Calculated properties

[r2SCAN+rVV10] antipolar orthorhombic (Pbca) Hf0.5Zr0.5O2 with Sn on 12.5% of the cation sites, stress-free, one quasi-random Hf14Zr14Sn4O64 cell (remark: not checked against measurements): energy relative to the polar Pca21 phase = -13.2 meV per formula unit